Computed values

Compound; Symmetry; Functional; Remark; Result
bismuth gallium telluride BiGaTe; Pm; r²SCAN+rVV10 and r²SCAN; -; "C11 50.6 GPa; C12 17.2 GPa; C13 8.0 GPa; C22 67.8 GPa; C23 10.0 GPa; C33 27.7 GPa"
Ca4MnF10; R-3m; r²SCAN+U and HSE06; -; "strongest infrared line wavenumber 273 1/cm; band strength A of the most intense IR absorption 1726 km/mol; IR intensity summed over all modes 4078 km/mol; highest LO frequency of the IR-active modes 480 1/cm"
strontium manganese arsenide Sr2MnAs2; Ibam; r²SCAN+rVV10; without LO-TO splitting; highest-frequency Γ mode without LO–TO splitting 231 1/cm
LTO La2NiO4; -; PBEsol+U; -; total (electronic + ionic) dielectric constant 35
Hf2N2S; Immm; r2SCAN; -; average ħω_LO 67 meV
NaI3O8; P-4; HSE06; -; "electronic part of the relative permittivity (εel) 3.55; index of refraction (n) 1.88; birefringence magnitude 0.171; normal-incidence reflectance below the band gap 0.094; electronic contribution to the polarizability 21.0 Å³ per formula unit"
tantalum rhodium silicide TaRhSi; Pnma; HSE06 + SOC; -; "ratio of c-axis electrical conductivity to relaxation time at 300 K without doping 49 ×10¹⁸ per Ω m s; ratio of c-axis electrical conductivity to relaxation time at 600 K without doping 48 ×10¹⁸ per Ω m s; ratio of c-axis electrical conductivity to relaxation time at 900 K without doping 48 ×10¹⁸ per Ω m s"
barium calcium silver arsenide BaCaAg2As2; P-3m1; r²SCAN+rVV10; -; "F_vib including zero-point energy at 50 K 21 meV/atom; F_vib including zero-point energy at 100 K 14 meV/atom; F_vib including zero-point energy at 200 K -13 meV/atom; F_vib including zero-point energy at 298 K -51 meV/atom; F_vib including zero-point energy at 600 K -214 meV/atom; F_vib including zero-point energy at 1000 K -489 meV/atom"